[r2SCAN] rhombohedral LuBiO2 (R-3m): shear modulus = 46 GPa, Young's modulus = 122 GPa
[r2SCAN+rVV10] Bi2SF4 (Cmc21): volume = 16.4 Å³/atom
[r2SCAN] cubic CeCu3Al4O12 (Im-3): formation energy = -2.42 eV/atom
[r2SCAN] monoclinic Co4GeAs3 (Pm): formation energy = -0.18 eV/atom